Computed values

D022 niobium trialuminide was studied in HSE06 (remark: doubtful: it includes the strain energy of another functional's geometry), where its formation energy equals -0.53 eV per atom.
Within TASK, BaNa2Nb2O7 (#139) is found to have an electron effective mass of 0.49 electron masses.